Calculated properties

Experiment gives MoB2 (P6/mmm) a band gap of 0 eV (hexagonal, metallic, no gap).
Q: What does HISS give for α-MoB2 [P6/mmm]?
A: The theoretical band gap is 0.0 eV.

Q: What does vdW-DF2 give for KAg2PCl6 [R3, rhombohedral] (+3% biaxial strain in the (0001) plane, other dimensions held)?
A: The theoretical smallest direct gap is 2.272 eV.

Task: estimate the DFT (PBEsol) result for lanthanum copper antimonide (LaCuSb) [P6_3/mmc, hexagonal].
Answer: bulk modulus 77 GPa

Q: What does DFT (r2SCAN) give for chromium zirconium sulfide (Cr2ZrS4) [C2/m, monoclinic] (no spin)?
A: The lattice constant a is 13.26 Å, the lattice constant b is 3.237 Å, the lattice constant c is 5.819 Å, the density is 4.673 g/cm³ and the mean distance to the nearest neighbour is 2.359 Å.

Q: What does DFT (r2SCAN) give for NbWPtCu [Pmm2] (at 8 GPa)?
A: The density of states within about 0.2 eV of the Fermi level is 0.628 states/eV per atom and the mean Fermi velocity is 4.210 10⁵ m/s.

Task: estimate the PET-OMat-S (machine-learned potential) result for the Ta-W compound Ta5W4 [P-3m1, trigonal].
Answer: shear modulus (Hill average) 64.71 GPa, Young's modulus (Hill average) 177.4 GPa, elastic constant C11 310.0 GPa, elastic constant C12 184.2 GPa, elastic constant C13 187.1 GPa and elastic constant C33 319.7 GPa

Task: estimate the DFT (PBEsol) result for gallium aluminum antimonide (GaAl2Sb3) [P3m1, trigonal].
Answer: elastic Debye temperature 270.5 K

Task: estimate the DFT (r2SCAN) result for VFePdNi [P2/m] (remark: doubtful; without LO-TO splitting).
Answer: highest zone-center phonon 274 cm⁻¹

Q: What does DFT (PBEsol) give for FeAg2CuO4 [P2/m] (+2.25% shear strain between [010] and [001])?
A: The magnetic moment is 0.1 μB per atom.

Q: What does hybrid DFT (HSE06) give for NiTl2F6 [P-3m1] (on the lattice of PdTl2F6)?
A: The theoretical band gap is 2.5 eV.

Task: estimate the SevenNet-l3i5+D3(BJ) (machine-learned potential) result for TeP2O6F2 [P-3, trigonal].
Answer: volume 14 Å³ per atom

Q: What does GFN1-xTB (tight binding) give for NbRu7 [Fm-3m]?
A: The volume is 14 Å³ per atom.

Task: estimate the DFT (PBEsol) result for Fe4Co4PtNi [Amm2] (-3% uniaxial strain along [001]).
Answer: density of states within about 0.2 eV of the Fermi level 1.143 states/eV per atom, spin polarisation near the Fermi level -34.77 %, largest spin moment on one atom 2.600 μB, energy relative to the unstrained cell 4.739 meV/atom and uniaxial stress, positive in tension -3.885 GPa

Task: estimate the DFT (LDA) result for manganese germanide (Mn8Ge) [I4/mmm, tetragonal] (+1.6% biaxial strain in the (001) plane, other dimensions held).
Answer: density of states within about 0.2 eV of the Fermi level 1.241 states/eV per atom

Task: estimate the SCAN result for CsBiF4 [C2] (remark: doubtful).
Answer: electron effective mass 1.40 electron masses

Q: What does hybrid DFT (HSE06) give for V4Si2CN [P-3m1]?
A: The bulk modulus is 237 GPa.

Task: estimate the HSE06+BSE result for magnesium titanium oxide (Mg6TiO8) [Fm-3m, cubic] (+2% uniaxial strain along [001]).
Answer: binding energy of the lowest direct exciton 1.883 eV, energy of the lowest bright exciton 3.818 eV and refractive index at 589 nm with excitons 1.901

Task: estimate the PET-OMat-S (machine-learned potential) result for the Mn-Ta-Mo-Ir compound MnTaMoIr [P-43m, cubic].
Answer: bulk modulus 226 GPa

Task: estimate the DFT (PBEsol) result for the Ir-Ag-Cu compound Ir4AgCu [Amm2, orthorhombic].
Answer: bulk modulus 279 GPa

Task: estimate the TM result for NbW3S5Te3 [P3m1, trigonal] (-1.5% biaxial strain in the (0001) plane).
Answer: density of states within about 0.4 eV of the Fermi level 0.316 states/eV per atom

Task: estimate the hybrid DFT (HSE06) result for Nb2Co2Al [Immm].
Answer: volume 14 Å³ per atom

Task: estimate the rVV10 result for Zr2S3Se [Fmm2, orthorhombic].
Answer: formation energy -1.3 eV per atom

Task: estimate the rev-vdW-DF2 result for tantalum telluride (Ta2Te3) [C2/m, monoclinic] (+1% biaxial strain in the (001) plane).
Answer: density of states within about 0.2 eV of the Fermi level 0.445 states/eV per atom, energy relative to the unstrained cell 1.214 meV/atom and mean in-plane stress, positive in tension 0.800 GPa

Task: estimate the DFT (r2SCAN) result for indium manganese vanadium fluoride (InMnVF6) [P-31c, trigonal].
Answer: magnetic moment 0.8 μB per atom